First-principles data

Task: estimate the DFT-r2SCAN result for Cu2Ag6Zn3Si2 (P4/mmm).
Answer: volume 15.3 Å³/atom

Task: estimate the DFT-r2SCAN result for Ca3Mg6Ge2Si3 (11-23) (P6_3/m).
Answer: surface energy 0.92 J/m2

Task: estimate the r²SCAN+U result for BiCu7O12 (Im-3).
Answer: volume 9.7 Å³/atom

Q: What does DFT-r2SCAN give for Na2LiAu2Sn2 (P-4m2)?
A: The least plasma energy over polarisations is 5.19 eV, the ratio of the second-greatest to the greatest of the three principal plasma energies is 1, the share of sunlight that a flat surface absorbs is 32 %, the transmittance of daylight through a film 10 nm thick is 68 %, the plasmonic quality −ε1/ε2 at 633 nm is 2.06 and the reflectance at 633 nm is 77 %.

Q: What does r²SCAN+rVV10 give for Li5Ir4F (P2/m)?
A: The formation energy is -0.64 eV/atom.

Q: What does r²SCAN with spin-orbit coupling give for Cs4Ba3Bi(CO3)4SeF3 (Pm)?
A: The spin splitting at the conduction edge in r2SCAN is 748 meV, the linear coefficient of the conduction edge's spin splitting in r2SCAN is 7.73 eV Å, the share of Rashba's pattern in the conduction edge's spins in r2SCAN is 51 %, the share of the conduction edge's spins on one axis in r2SCAN is 100 %, the overall share of the conduction edge's spins on one axis in r2SCAN is 100 % and the valley splitting of the valence edge in r2SCAN is 0.000 meV.

Q: What does DFT-r2SCAN give for the (11-20) surface of Al2Ti2SnSi2O13 (P312)?
A: The surface energy is 1.33 J/m2.

Q: What does DFT-PBEsol give for Pr2HfAs2F4 (P-3m1)?
A: The energy to lift an f electron into the empty bands, in the Hubbard-I limit is 6.0 eV.

Q: What does DFT-r2SCAN give for Mg2BiN (10-10) (P6_3/mmc)?
A: The surface energy is 0.76 J/m2.

Task: estimate the DFT-r2SCAN result for ScHfN2 (P4/mmm).
Answer: phonon-limited resistivity at 300 K 10.0 μΩ cm

Q: What does a calculation of effective masses (r²SCAN on HSE06's structure, without spin-orbit coupling) give for Zn2BeSe2Br2 (P-421m)?
A: The density-of-states mass of the electrons is 0.69 mₑ, the density-of-states mass of the holes is 4.69 mₑ, the mean hole mass is 1.03 mₑ, the electrons' least distance to the next band, among the states near their edge is 0.62 eV, the electron mass in the lightest direction is 0.30 mₑ and the electron mass in the heaviest direction is 14.47 mₑ.

Q: What does r²SCAN+rVV10 give for B4O3N2 (P2_1/m)?
A: The volume is 9.2 Å³/atom.